{"compound": "unsupported 8-cation-layer slab model of the (01-12) surface of α-Al2O3 (corundum, R-3c)", "system": "indexed on a 4.8 × 4.8 × 13.0 Å cell, 2×2 cell, bare, doped with 1 Y for Al per 97 Å² cell, dopants in the outermost cation layer", "method": "PBEsol on r²SCAN+rVV10 geometries", "remark": "the same calculation in r2SCAN+rVV10 missed its lab check", "segregation energy ΔE_seg (zero for Y at the film centre, negative = more stable) [eV per Y]": -2.249}
{"compound": "a free-standing (101) film of 6 cation layers cut from tetragonal (P42/nmc) HfO2", "system": "indexed on a 3.6 × 3.6 × 5.2 Å cell, bare, doped with 1 Y for Hf and 1 interstitial H per 45 Å² cell, dopants in the outermost cation layer", "method": "one-shot HSE06 on r²SCAN+rVV10 orbitals and geometries", "remark": "the same calculation in r2SCAN+rVV10 missed its lab check; the doped film is only metastable; the doped film is only metastable with the dopants in the middle", "segregation energy ΔE_seg (zero for Y at the film centre, negative = more stable) [eV per Y]": -2.311}
{"compound": "a free-standing (101) film of 6 cation layers cut from tetragonal (P42/nmc) Hf0.5Zr0.5O2", "system": "indexed on a 3.6 × 3.6 × 5.2 Å cell, Hf and Zr in alternate planes, bare, doped with 2 Y for Hf and 1 O vacancy per 45 Å² cell, dopants in the second cation layer", "method": "r²SCAN on r²SCAN+rVV10 geometries", "remark": "the same calculation in r2SCAN+rVV10 missed its lab check; the doped film is only metastable with the dopants in the middle", "segregation energy ΔE_seg (zero for Y at the film centre, negative = more stable) [eV per Y]": -0.508}